| compound | system | theory | remark | result |
|---|---|---|---|---|
| a-InGaZnO (In:Ga:Zn = 1:3:6) | O atom (neighbours Ga at 1.88 Å (which has 3 O), Zn at 2.04 Å (4 O), Zn at 2.10 Å (4 O), Zn at 2.16 Å (5 O); 3.1 Å from the defect) at an O vacancy (charge +1; the missing O was bonded to 1 Ga and 2 Zn; nearest metals Zn at 1.7 Å, Ga at 1.7 Å, Zn at 2.3 Å, Zn at 2.6 Å and Ga at 3.3 Å) | r2SCAN meta-GGA | a learned potential made the glass; this form is never the stable one in HSE06 | net s spin on the atom (in its PAW sphere) 0.004 electrons; net p spin on the atom (in its PAW sphere) 0.066 electrons |
| low-density amorphous InGaZnO₄ (5.24 g/cm³) | Ga atom (neighbours O at 1.82, 1.84 and 1.87 Å; nearest metal Zn at 2.89 Å; 1.75 Å from the defect) with the most spin in its sphere at an O vacancy holding one H (charge 0; as H on metal; the missing O was bonded to 1 Ga and 2 Zn; nearest metals Ga at 1.7 Å, Zn at 1.8 Å, Zn at 1.8 Å, In at 3.1 Å and Zn at 3.5 Å) | LAK on r²SCAN geometries | a learned potential made the glass; it may ionize in a larger cell; this form is never the stable one in HSE06 | net s spin on the atom (in its PAW sphere) 0.059 electrons; net p spin on the atom (in its PAW sphere) 0.078 electrons; net d spin on the atom (in its PAW sphere) 0.010 electrons |
| Ga-Zn-O in the amorphous phase (Ga:Zn at. ratio 5:1) | Ga atom (neighbours O at 1.83, 1.85 and 1.92 Å; nearest metal Ga at 2.79 Å; 1.84 Å from the defect) with the most spin in its sphere at an O vacancy holding one H (charge 0; as H on metal; the missing O was bonded to 2 Ga and 1 Zn; nearest metals Ga at 1.6 Å, Ga at 1.8 Å, Zn at 2.2 Å, Ga at 2.9 Å and Ga at 3.1 Å) | LAK on r²SCAN geometries | a learned potential made the glass; it may ionize in a larger cell; this form is never the stable one in HSE06 | net s spin on the atom (in its PAW sphere) 0.160 electrons; net p spin on the atom (in its PAW sphere) 0.118 electrons; net d spin on the atom (in its PAW sphere) 0.005 electrons |
| In-Zn-O in the amorphous phase (In:Zn at. ratio 1:5) | H atom (neighbours Zn at 1.73 Å (which has 4 O), Zn at 1.76 Å (4 O); nearest O at 2.44 and 2.47 Å) at interstitial H (charge 0; as H on metal; nearest metals Zn at 1.7 Å, Zn at 1.8 Å, Zn at 2.9 Å, Zn at 3.2 Å and Zn at 3.2 Å) | HSE06 on r²SCAN geometries | a learned potential made the glass; this form is never the stable one in HSE06 | net s spin on the atom (in its PAW sphere) 0.188 electrons |
| a-InGaZnO (In:Ga:Zn = 3:1:1) | O atom (neighbours In at 2.03 Å (which has 4 O), In at 2.08 Å (4 O), In at 2.16 Å (6 O); 3.47 Å from the defect) at an O vacancy (charge +1; the missing O was bonded to 3 In and 1 Ga; nearest metals Ga at 1.7 Å, In at 2.2 Å, In at 2.5 Å, In at 2.9 Å and In at 3.4 Å) | LAK on r²SCAN geometries | a learned potential made the glass; this form is never the stable one in HSE06 | net s spin on the atom (in its PAW sphere) 0.006 electrons; net p spin on the atom (in its PAW sphere) 0.066 electrons |
| In-Zn-O in the amorphous phase (In:Zn at. ratio 1:2) | O atom (neighbours Zn at 1.88 Å (which has 3 O), Zn at 2.01 Å (5 O), Zn at 2.12 Å (4 O), In at 2.16 Å (5 O); 2.63 Å from the defect) at interstitial H (charge 0; as H on metal; nearest metals Zn at 1.7 Å, In at 2.2 Å, Zn at 2.3 Å, Zn at 2.7 Å and In at 3.2 Å) | r2SCAN meta-GGA | a learned potential made the glass; the structure isn't a minimum in HSE06; this form is never the stable one in HSE06 | net s spin on the atom (in its PAW sphere) 0.002 electrons; net p spin on the atom (in its PAW sphere) 0.106 electrons |
| Ga-Zn-O in the amorphous phase (Ga:Zn at. ratio 1:1) | Ga atom (neighbours O at 1.81, 1.84, 1.85 and 1.86 Å; nearest metal Ga at 3.05 Å; 4.64 Å from the defect) at an O vacancy (charge +1; the missing O was bonded to 2 Ga and 1 Zn; nearest metals Zn at 1.5 Å, Ga at 1.8 Å, Ga at 3.0 Å, Ga at 3.1 Å and Ga at 3.3 Å) | r2SCAN meta-GGA | a learned potential made the glass; this form is never the stable one in HSE06 | net s spin on the atom (in its PAW sphere) 0.001 electrons; net p spin on the atom (in its PAW sphere) 0.001 electrons; net d spin on the atom (in its PAW sphere) 0.000 electrons |
| a-InGaZnO (In:Ga:Zn = 4:2:3) | In atom (neighbours O at 2.07, 2.09, 2.11 and 2.18 Å; nearest metal Zn at 3.25 Å; 2.33 Å from the defect) at an O vacancy (charge +1; the missing O was bonded to 1 In, 1 Ga and 1 Zn; nearest metals Ga at 1.7 Å, In at 2.3 Å, Zn at 2.4 Å, In at 2.9 Å and Zn at 3.2 Å) | r2SCAN meta-GGA | a learned potential made the glass; it may ionize in a larger cell; this form is never the stable one in HSE06 | net s spin on the atom (in its PAW sphere) 0.010 electrons; net p spin on the atom (in its PAW sphere) 0.006 electrons; net d spin on the atom (in its PAW sphere) 0.005 electrons |
| In-Zn-O in the amorphous phase (In:Zn at. ratio 2:1) | In atom (neighbours O at 2.08, 2.11, 2.19, 2.20, 2.34 and 2.35 Å; nearest metal In at 3.12 Å; 6.65 Å from the defect) at an O vacancy holding one H (charge 0; as H on metal; the missing O was bonded to 4 In; nearest metals In at 2.0 Å, In at 2.2 Å, In at 2.2 Å, In at 2.7 Å and Zn at 3.6 Å) | r2SCAN meta-GGA | a learned potential made the glass; it may ionize in a larger cell; this form is never the stable one in HSE06 | net s spin on the atom (in its PAW sphere) 0.003 electrons; net p spin on the atom (in its PAW sphere) 0.001 electrons; net d spin on the atom (in its PAW sphere) 0.001 electrons |
| In-Ga-O in the amorphous phase (In:Ga at. ratio 1:2) | In atom (neighbours O at 2.04, 2.07, 2.07 and 2.13 Å; nearest metal Ga at 3.23 Å; 4.82 Å from the defect) at an O vacancy holding two H (charge +1; as two H on metals; the missing O was bonded to 1 In and 2 Ga; nearest metals Ga at 1.8 Å, In at 2.4 Å, In at 3.1 Å, Ga at 3.3 Å and Ga at 3.4 Å) | HSE06 on r²SCAN geometries | a learned potential made the glass; this form is never the stable one in HSE06 | net s spin on the atom (in its PAW sphere) 0.001 electrons; net p spin on the atom (in its PAW sphere) 0.001 electrons; net d spin on the atom (in its PAW sphere) 0.000 electrons |
| am-Ga₂O₃ | Ga atom (neighbours O at 1.80, 1.88, 1.90 and 1.94 Å; nearest metal Ga at 2.84 Å; 2.12 Å from the defect) at an O vacancy (charge +1; the missing O was bonded to 3 Ga; nearest metals Ga at 1.7 Å, Ga at 2.1 Å, Ga at 2.4 Å, Ga at 2.6 Å and Ga at 3.3 Å) | HSE06 on r²SCAN geometries | a learned potential made the glass; this form is never the stable one in HSE06 | net s spin on the atom (in its PAW sphere) 0.007 electrons; net p spin on the atom (in its PAW sphere) 0.016 electrons; net d spin on the atom (in its PAW sphere) 0.011 electrons |
| In-Ga-O in the amorphous phase (In:Ga at. ratio 2:1) | In atom (neighbours O at 2.06, 2.08, 2.11, 2.15 and 2.44 Å; nearest metal In at 3.26 Å; 5.48 Å from the defect) at an O vacancy holding one H (charge 0; as H on metal; the missing O was bonded to 2 In and 1 Ga; nearest metals Ga at 1.9 Å, In at 2.2 Å, In at 2.3 Å, In at 3.4 Å and In at 3.5 Å) | r2SCAN meta-GGA | a learned potential made the glass; this form is never the stable one in HSE06 | net s spin on the atom (in its PAW sphere) 0.002 electrons; net p spin on the atom (in its PAW sphere) 0.000 electrons; net d spin on the atom (in its PAW sphere) 0.000 electrons |
| Ga-Zn-O in the amorphous phase (Ga:Zn at. ratio 2:1) | Ga atom (neighbours O at 1.83, 1.86 and 1.87 Å; nearest metal Zn at 2.64 Å; 4.53 Å from the defect) with the most spin in its sphere at an O vacancy holding one H (charge 0; as H on metal; the missing O was bonded to 2 Ga and 1 Zn; nearest metals Ga at 1.9 Å, Ga at 2.0 Å, Zn at 2.1 Å, Ga at 2.6 Å and Zn at 3.1 Å) | HSE06 on r²SCAN geometries | a learned potential made the glass; this form is never the stable one in HSE06 | net s spin on the atom (in its PAW sphere) 0.119 electrons; net p spin on the atom (in its PAW sphere) 0.117 electrons; net d spin on the atom (in its PAW sphere) 0.010 electrons |
| amorphous In-Ga oxide (In:Ga = 1:1) | O atom (neighbours Ga at 1.89 Å (which has 3 O), Ga at 1.93 Å (5 O), Ga at 1.94 Å (4 O); 3.05 Å from the defect) at an O vacancy (charge +1; the missing O was bonded to 3 Ga; nearest metals Ga at 1.8 Å, Ga at 2.5 Å, Ga at 2.7 Å, In at 3.0 Å and Ga at 3.3 Å) | LAK on r²SCAN geometries | a learned potential made the glass; it may ionize in a larger cell; this form is never the stable one in HSE06 | net s spin on the atom (in its PAW sphere) 0.008 electrons; net p spin on the atom (in its PAW sphere) 0.038 electrons |
| amorphous In-Ga-Zn oxide (In:Ga:Zn = 1:1:2) | In atom (neighbours O at 2.06, 2.10, 2.11, 2.17 and 2.17 Å; nearest metal Zn at 3.07 Å; 4.1 Å from the defect) at an O vacancy (charge +1; the missing O was bonded to 3 In and 1 Zn; nearest metals In at 2.0 Å, Zn at 2.0 Å, In at 2.4 Å, In at 2.8 Å and Zn at 3.7 Å) | HSE06 on r²SCAN geometries | a learned potential made the glass; this form is never the stable one in HSE06 | net s spin on the atom (in its PAW sphere) 0.006 electrons; net p spin on the atom (in its PAW sphere) 0.003 electrons; net d spin on the atom (in its PAW sphere) 0.001 electrons |
| a-InGaZnO (In:Ga:Zn = 1:2:1) | Zn atom (neighbours O at 1.90, 1.94 and 1.99 Å; nearest metal Zn at 2.91 Å; 1.95 Å from the defect) at an O vacancy holding one H (charge 0; as H on metal; the missing O was bonded to 2 In, 1 Ga and 1 Zn; nearest metals In at 1.7 Å, Zn at 1.9 Å, Ga at 2.5 Å, In at 2.7 Å and Zn at 3.9 Å) | r2SCAN meta-GGA | a learned potential made the glass; this form is never the stable one in HSE06 | net s spin on the atom (in its PAW sphere) 0.040 electrons; net p spin on the atom (in its PAW sphere) 0.045 electrons; net d spin on the atom (in its PAW sphere) 0.008 electrons |
| amorphous In-Ga-Zn oxide (In:Ga:Zn = 1:4:1) | Ga atom (neighbours O at 1.83, 1.83, 1.84 and 1.87 Å; nearest metal Ga at 3.00 Å; 4.42 Å from the defect) at an O vacancy (charge +1; the missing O was bonded to 1 In and 2 Ga; nearest metals In at 1.2 Å, Ga at 2.6 Å, Ga at 3.1 Å, Ga at 3.3 Å and Zn at 3.4 Å) | HSE06 on r²SCAN geometries | a learned potential made the glass; this form is never the stable one in HSE06 | net s spin on the atom (in its PAW sphere) 0.001 electrons; net p spin on the atom (in its PAW sphere) 0.001 electrons; net d spin on the atom (in its PAW sphere) 0.000 electrons |
| In-Zn-O in the amorphous phase (In:Zn at. ratio 5:1) | O atom (neighbours In at 2.05 Å (which has 5 O), In at 2.20 Å (5 O), In at 2.23 Å (6 O); 2.36 Å from the defect) at an O vacancy (charge +1; the missing O was bonded to 3 In; nearest metals In at 1.9 Å, In at 2.0 Å, In at 2.1 Å, In at 3.5 Å and In at 3.8 Å) | HSE06 on r²SCAN geometries | a learned potential made the glass; it may ionize in a larger cell; this form is never the stable one in HSE06 | net s spin on the atom (in its PAW sphere) 0.007 electrons; net p spin on the atom (in its PAW sphere) 0.033 electrons |
| a-InGaZnO (In:Ga:Zn = 5:1:6) | O atom (neighbours Zn at 1.96 Å (which has 4 O), In at 2.11 Å (6 O), Zn at 2.13 Å (5 O), In at 2.14 Å (4 O); 3.0 Å from the defect) at an O vacancy (charge +1; the missing O was bonded to 3 In and 1 Zn; nearest metals Zn at 1.8 Å, In at 2.3 Å, In at 2.5 Å, In at 2.8 Å and In at 2.9 Å) | r2SCAN meta-GGA | a learned potential made the glass; it may ionize in a larger cell; this form is never the stable one in HSE06 | net s spin on the atom (in its PAW sphere) 0.007 electrons; net p spin on the atom (in its PAW sphere) 0.070 electrons |
| In-Zn-O in the amorphous phase (In:Zn at. ratio 1:1) | In atom (neighbours O at 2.01, 2.07, 2.11 and 2.14 Å; nearest metal In at 3.14 Å; 2.53 Å from the defect) at an O vacancy (charge +1; the missing O was bonded to 3 In and 1 Zn; nearest metals In at 2.1 Å, In at 2.5 Å, Zn at 2.6 Å, In at 2.9 Å and Zn at 3.4 Å) | r2SCAN meta-GGA | a learned potential made the glass; it may ionize in a larger cell; this form is never the stable one in HSE06 | net s spin on the atom (in its PAW sphere) 0.008 electrons; net p spin on the atom (in its PAW sphere) 0.006 electrons; net d spin on the atom (in its PAW sphere) 0.005 electrons |
| Ga-Zn-O in the amorphous phase (Ga:Zn at. ratio 1:5) | H atom (neighbours Zn at 1.68 Å (which has 3 O), Zn at 1.75 Å (3 O); nearest O at 2.90 and 2.93 Å) at an O vacancy holding one H (charge 0; as H on metal; the missing O was bonded to 1 Ga and 2 Zn; nearest metals Zn at 1.8 Å, Zn at 2.1 Å, Zn at 2.7 Å, Zn at 2.8 Å and Ga at 2.8 Å) | HSE06 on r²SCAN geometries | a learned potential made the glass; the structure isn't a minimum in HSE06; this form is never the stable one in HSE06 | net s spin on the atom (in its PAW sphere) 0.001 electrons |
| a-InGaZnO (In:Ga:Zn = 2:1:2) | O atom (neighbours Ga at 1.84 Å (which has 4 O), In at 2.07 Å (4 O), In at 2.26 Å (7 O); 2.46 Å from the defect) at an O vacancy (charge +1; the missing O was bonded to 1 In, 1 Ga and 1 Zn; nearest metals Zn at 1.8 Å, In at 1.9 Å, Ga at 2.4 Å, Zn at 3.0 Å and In at 3.3 Å) | LAK on r²SCAN geometries | a learned potential made the glass; this form is never the stable one in HSE06 | net s spin on the atom (in its PAW sphere) 0.006 electrons; net p spin on the atom (in its PAW sphere) 0.064 electrons |
| In-Zn-O in the amorphous phase (In:Zn at. ratio 1:3) | H atom (neighbours Zn at 1.61 Å (which has 3 O), Zn at 1.76 Å (4 O); nearest O at 2.67 and 2.73 Å; H at 1.84 Å) at an O vacancy holding two H (charge +1; as two H on metals; the missing O was bonded to 2 In and 2 Zn; nearest metals Zn at 1.8 Å, Zn at 2.4 Å, In at 2.5 Å, In at 2.6 Å and Zn at 2.7 Å) | r2SCAN meta-GGA | a learned potential made the glass; the structure isn't a minimum in HSE06; this form is never the stable one in HSE06 | net s spin on the atom (in its PAW sphere) 0.043 electrons |